Calculated properties

compound	space group	functional	remark	mixing enthalpy with respect to Imm2 Al₂SSe₂ and Imm2 Al₂STe₂ [meV/atom]
Al₂STeSe	Cc, #9	WC	doubtful: it includes the strain energy of another functional's geometry	8.286